r²SCAN predicts that inverse spinel CuGa2O4 (#74) has a hull distance of 35 meV/atom, an E_coh of 4.67 eV per atom and a ρ of 6.20 g/cm3. In the lab, CuGa2O4 (spinel, Fd-3m) shows a density of 6.17 g/cm³ (X-ray density).
r²SCAN+rVV10 predicts that Nb3Cl8 (P-3m1) has a heat of formation of -1.66 eV per atom. In experiments on it, the formation enthalpy is -1610 kJ/mol (Nb3Cl8 type).